Calculated properties

A copper-on-carbon substitution (Cu_C) in 4H-SiC (P6_3mc, hexagonal) (4H phase, Cu displaced from the quasi-cubic C site on relaxation, +3 charge state, 1×10²⁰ defects per cm³, without phonon-electron scattering, isotropic average) was studied in HSE06 (partly with r2SCAN force constants) + T-matrix and Boltzmann transport (remark: the same calculation in r2SCAN missed its lab check on dopants that give free carriers; the defect's scattering is probably a little low; may not be converged in the phonon mesh; from a small supercell, whose images affect the defect strongly), where its lattice thermal conductivity κ_L at 300 K including only the force-constant perturbation of the defect equals 181 W/m·K.